Simulation summary

DFT (r2SCAN) run on Sc₆IrGa₂ [#71] finished: plasma energy = 1.82 eV, vF,rms = 2.29 ×10⁵ m/s, product of resistivity and mean free path = 38.5 ×10⁻¹⁶ Ω m², minimum plasma frequency = 0.96 eV, largest intraband plasma frequency = 2.26 eV, figure of merit ρλ along the optimal transport axis = 25.5 ×10⁻¹⁶ Ω m²